Calculated properties

| Compound | Space group | System | Theory | Result |
|---|---|---|---|---|
| PtPdAuIn | Pmm2 | under biaxial strain of +1% in the (001) plane, other dimensions fixed | GGA-PBE | N(E) within ~0.2 eV of EF 0.299 states/eV per atom; avg. Fermi velocity vF 8.068 10⁵ m/s; E_strain 3.444 meV per atom; mean in-plane stress σ∥ (positive = tensile) 3.094 GPa |
| Ag2CuAl | P-6m2 | under 4 GPa pressure | DFT-LDA | N(E) within ~0.2 eV of EF 0.195 states/eV per atom |
| Mo3C2 | P63/mmc | in the Ti3C2 lattice | AM05 | N(E) within ~0.2 eV of EF 0.611 states/eV per atom |
| Ti2CSi | Pmmn | under 3 GPa pressure | GGA-PBEsol | N(E) within ~0.2 eV of EF 0.383 states/eV per atom |
| NaAg4Bi2 | R-3m | - | r²SCAN+rVV10 | N(E) within ~0.2 eV of EF 0.278 states/eV per atom |
| HgSbS2 | R-3m | in the AuSbS2 lattice | r²SCAN | N(E) within ~0.2 eV of EF 0.418 states/eV per atom; avg. Fermi velocity vF 7.203 10⁵ m/s |
| 1T-titanium diselenide | - | (0001) biaxial strain, ε = +1.6% | r²SCAN+rVV10 | N(E) within ~0.2 eV of EF 0.171 states/eV per atom; avg. Fermi velocity vF 2.944 10⁵ m/s; E_strain 4.611 meV per atom; mean in-plane stress σ∥ (positive = tensile) 2.075 GPa |
| thorium monosilicide | Pnma | - | r²SCAN | N(E) within ~0.2 eV of EF 0.586 states/eV per atom |